Within PBEsol, a neutral P-on-Sb antisite (site 2 of 5) in In6PSb5 (space group Cm) (36-atom cell, from the pure elements) is found to have a ΔEf of 0.0 eV. The neutral Mg vacancy (V_Mg) in MgZrPdZn (space group F4̄3m) (32-atom cell, chemical potentials of the pure elements) was studied in PET-OMat-S (machine-learned potential), where its ΔEf equals 2.2 eV. Within r2SCAN+rVV10, the neutral F vacancy (Vac_F) in K₂VFCl₄ (space group P4/mmm) (32-atom cell, chemical potentials of the pure elements) (remark: doubtful: it includes the strain energy of another functional's geometry) is found to have a ΔEf of 5.0 eV. Within HSE06, the neutral Rh vacancy (V_Rh) in Mg₃RhAg₂ (space group P3̄m1) (48-atom cell, chemical potentials of the pure elements) (remark: doubtful: it includes the strain energy of another functional's geometry) is found to have a ΔEf of 1.5 eV. Within HSE06, a neutral Ge-on-C antisite defect (Ge_C) in Ge₅Si₂C (space group Cmm2) (32-atom cell, chemical potentials of the pure elements) (remark: doubtful: it includes the strain energy of another functional's geometry) is found to have a ΔEf of -2.3 eV. The neutral Ge vacancy (V_Ge) (site 6 of 6) in Sn₄Ge₃ (space group P1) (Sn-rich case, periodic cell with 28 atoms) was studied in PET-OMat-S (machine-learned potential), where its ΔEf equals 1.4 eV. A neutral Pd-on-Mg antisite defect (Pd_Mg) in Mg₃Y₃PdCuAl (space group P3) (27-atom cell, chemical potentials of the pure elements) was studied in BEEF-vdW (remark: doubtful: it includes the strain energy of another functional's geometry), where its ΔEf equals -0.9 eV. Within OFR2, neutral Cu in an interstitial position (Cuᵢ) in ordered Sn₀.₁₂₅Ge₀.₈₇₅Se₀.₈₇₅Te₀.₁₂₅ (space group Pm) (32-atom cell, chemical potentials of the pure elements) (remark: doubtful: it includes the strain energy of another functional's geometry) is found to have a ΔEf of 0.8 eV. The neutral Y vacancy (V_Y) in YAuBi₂ (space group P4/mmm) (32-atom cell, chemical potentials of the pure elements) was studied in PBEsol, where its ΔEf equals 2.0 eV. A neutral Pb-on-Po antisite defect (Pb_Po) in rock-salt lead polonide (Po-rich case, periodic cell with 32 atoms) was studied in PBEsol, where its ΔEf equals 2.2 eV. The neutral Zr vacancy (V_Zr) in HfZrNbN₃ (space group P6̄m2) (48-atom cell, chemical potentials of the pure elements) was studied in PET-OMat-S (machine-learned potential), where its ΔEf equals 2.9 eV. Within PBEsol, a neutral Ga interstitial in Ca2ZnGa4Al3 (space group P-4m2) (30-atom cell, from the pure elements) is found to have a ΔEf of 2.0 eV. Neutral C in an interstitial position (Cᵢ) in PtZn₇ (space group Fm3̄m) (Zn-rich case, periodic cell with 32 atoms) was studied in MACE-MPA-0 (machine-learned potential), where its ΔEf equals 2.8 eV. A neutral Se interstitial in USiSe (space group I4/mmm) (30-atom cell, from the pure elements) was studied in PBEsol, where its ΔEf equals 0.1 eV. A neutral Ni interstitial in Zr2TiPd2Ni2As4 (space group P1) (33-atom cell, from the pure elements) was studied in r2SCAN, where its ΔEf equals 0.3 eV. Within PET-MAD-S 1.6 (machine-learned potential), the neutral Zr vacancy (V_Zr) (15-fold site) in Zr₃AuC (space group Cmcm) (30-atom cell, chemical potentials of the pure elements) is found to have a ΔEf of 4.0 eV. The neutral Ba self-interstitial (Baᵢ) in ordered Ba₀.₅Sr₀.₅Te (space group R3̄m) (28-atom cell, chemical potentials of the pure elements) was studied in WC (remark: doubtful: it includes the strain energy of another functional's geometry), where its ΔEf equals 2.7 eV. Within r2SCAN, neutral H in an interstitial position (Hᵢ) in Heusler ZrAu₂In (space group Fm3̄m) (32-atom cell, chemical potentials of the pure elements) (remark: doubtful) is found to have a ΔEf of 1.2 eV. The neutral Ga vacancy (V_Ga) in MnRuFeGa (space group R3m) (32-atom cell, chemical potentials of the pure elements) was studied in PBEsol, where its ΔEf equals 3.6 eV. Within MS-B86bl, a neutral Sn-on-Hf antisite defect (Sn_Hf) in HfNi₆Sn (space group P4/mmm) (32-atom cell, chemical potentials of the pure elements) (remark: doubtful: it includes the strain energy of another functional's geometry) is found to have a ΔEf of 1.4 eV. The neutral Cr vacancy (Vac_Cr) in V₄CrFe₃ (space group P4/mmm) (32-atom cell, chemical potentials of the pure elements) was studied in r2SCAN (remark: doubtful), where its ΔEf equals 3.0 eV. Within PET-OMat-S+D3(BJ) (machine-learned potential), the neutral Sb vacancy (V_Sb) in Rb₂CaMgSb₂ (space group P4̄m2) (24-atom cell, chemical potentials of the pure elements) is found to have a ΔEf of 3.0 eV. The neutral Cl vacancy (V_Cl) in FrKCl₂ (space group R3̄m) (28-atom cell, chemical potentials of the pure elements) was studied in r2SCAN, where its ΔEf equals 4.7 eV. Within r2SCAN+SOC, the neutral Au self-interstitial (Auᵢ) in CaPt₄Au₈ (space group C2/m) (26-atom cell, chemical potentials of the pure elements) (remark: doubtful: it includes the strain energy of another functional's geometry) is found to have a ΔEf of 1.3 eV.